[PBE] LuSi2NbO8 (I-4m2), Fe_Si defect (site 1 of 2), 1/6 substitution: highest spin magnetic moment among all atomic sites = 3.160 μB